Task: estimate the harmonic transition-state theory on r²SCAN+rVV10//rev-vdW-DF2 result for the reaction AlH(Cp)* → AlH* + (Cp)* on Al/Co-terminated CoAl(110) (remark: the same calculation in rev-vdW-DF2 missed its lab check on barriers; the slab's lower magnetic state isn't used).
Answer: log10 k_f(200 °C) in s⁻¹ 3.8, log10 k_f(300 °C) in s⁻¹ 5.5, log10 k_f(400 °C) in s⁻¹ 6.7 and common logarithm of the rate constant of the back reaction in s⁻¹ per site, at 300 °C and unit coverages 8.0